According to DFT (r2SCAN), InMgSi in Cmcm has a ρ_calc of 4.19 g/cm^3, an energy above the lowest-energy combination of other phases of 61 meV/atom, a cohesive energy of the solid of 2.97 eV per atom and a DOS at EF of 0.27 per eV per atom.
According to r2SCAN+U, Fe2GaIrO6 in R3 has a ρ_calc of 7.61 g/cm^3.
According to r2SCAN+U+rVV10, TiYAsO6 in P312 has a ρ_calc of 4.92 g/cm^3.
At the r2SCAN+rVV10 level, Sn2CdAs2 in P4/mmm shows a ρ_calc of 6.68 g/cm^3, an energy above the lowest-energy combination of other phases of 284 meV/atom, a cohesive energy of the solid of 2.74 eV per atom and a DOS at EF of 0.33 per eV per atom.
At the r2SCAN+U level, TiCrCa2O6 in P2_1/c shows a ρ_calc of 4.23 g/cm^3 and an energy above the lowest-energy combination of other phases of 25 meV/atom.
At the DFT (r2SCAN) level, Al5Au2Mg3 in P-1 shows a ρ_calc of 5.45 g/cm^3, an energy above the lowest-energy combination of other phases of 22 meV/atom, a cohesive energy of the solid of 3.30 eV per atom and a DOS at EF of 0.25 per eV per atom.
According to DFT (r2SCAN), Ca3SeF4 in R-3m has a ρ_calc of 3.47 g/cm^3, an energy above the lowest-energy combination of other phases of 44 meV/atom and a cohesive energy of the solid of 5.26 eV per atom.
According to r2SCAN+rVV10, Pt3MoP5 in Pca2_1 has a ρ_calc of 10.00 g/cm^3, an energy above the lowest-energy combination of other phases of 118 meV/atom, a cohesive energy of the solid of 5.29 eV per atom and a DOS at EF of 0.19 per eV per atom.
At the DFT (r2SCAN) level, VHf3Mg4N8 in R-3m shows a ρ_calc of 7.66 g/cm^3, an energy above the lowest-energy combination of other phases of 66 meV/atom, a cohesive energy of the solid of 5.80 eV per atom and a DOS at EF of 0.06 per eV per atom.
At the DFT (r2SCAN) level, MoIrAl3 in Cmcm shows a ρ_calc of 8.55 g/cm^3, an energy above the lowest-energy combination of other phases of 154 meV/atom, a cohesive energy of the solid of 5.21 eV per atom and a DOS at EF of 0.51 per eV per atom.
According to DFT (r2SCAN), RuTiO4 in I4_1md has a ρ_calc of 5.59 g/cm^3, an energy above the lowest-energy combination of other phases of 44 meV/atom, a cohesive energy of the solid of 5.94 eV per atom and a DOS at EF of 0.08 per eV per atom.
According to r2SCAN+rVV10, Sn4As2Se in P-1 has a ρ_calc of 6.69 g/cm^3, an energy above the lowest-energy combination of other phases of 59 meV/atom, a cohesive energy of the solid of 3.38 eV per atom and a DOS at EF of 0.39 per eV per atom.
According to r2SCAN+rVV10, Ge3As2Se3 in P2_1 has a ρ_calc of 4.87 g/cm^3, an energy above the lowest-energy combination of other phases of 8 meV/atom and a cohesive energy of the solid of 3.51 eV per atom.
At the DFT (r2SCAN) level, MoTa2C2 in P4/nmm shows a ρ_calc of 13.19 g/cm^3, an energy above the lowest-energy combination of other phases of -33 meV/atom, a cohesive energy of the solid of 7.95 eV per atom and a DOS at EF of 0.23 per eV per atom.
According to r2SCAN+rVV10, Cu2O3 in R-3c has a ρ_calc of 6.26 g/cm^3 and a cohesive energy of the solid of 3.98 eV per atom.
According to r2SCAN+U, Fe2Cu2Ca4O9 in Pmc2_1 has a ρ_calc of 4.46 g/cm^3 and an energy above the lowest-energy combination of other phases of 43 meV/atom.
According to r2SCAN+rVV10, InTbS3 in Cmcm (spin-unpolarized) has a ρ_calc of 5.83 g/cm^3.
According to r2SCAN+rVV10, PdLiNaSe2 in Cmc2_1 has a ρ_calc of 4.91 g/cm^3, an energy above the lowest-energy combination of other phases of 31 meV/atom and a cohesive energy of the solid of 3.46 eV per atom.
At the DFT (r2SCAN) level, Ta2MgN4 in I-42d shows a ρ_calc of 8.60 g/cm^3, an energy above the lowest-energy combination of other phases of 28 meV/atom and a cohesive energy of the solid of 6.52 eV per atom.
At the DFT (r2SCAN) level, IrCo14La3 in P-62m shows a ρ_calc of 8.80 g/cm^3, an energy above the lowest-energy combination of other phases of 134 meV/atom, a cohesive energy of the solid of 4.72 eV per atom and a DOS at EF of 0.80 per eV per atom.
At the r2SCAN+rVV10 level, GeTaSe4 in C2/m shows a ρ_calc of 6.25 g/cm^3, an energy above the lowest-energy combination of other phases of 99 meV/atom, a cohesive energy of the solid of 4.39 eV per atom and a DOS at EF of 0.39 per eV per atom.
According to r2SCAN+D4, Bi2Se3 in P2_1/c has a ρ_calc of 7.55 g/cm^3 and an energy above the lowest-energy combination of other phases of 79 meV/atom. In experiments on Bi2Se3 (tetradymite, R-3m), the density is 7.51 g/cm³.
According to r2SCAN+rVV10, Ba2Zr3S8 in C2/m has a ρ_calc of 3.76 g/cm^3, an energy above the lowest-energy combination of other phases of 52 meV/atom and a cohesive energy of the solid of 5.64 eV per atom.
According to DFT (r2SCAN), ScCaCF in C2/m has a ρ_calc of 3.18 g/cm^3, an energy above the lowest-energy combination of other phases of 108 meV/atom and a cohesive energy of the solid of 5.44 eV per atom.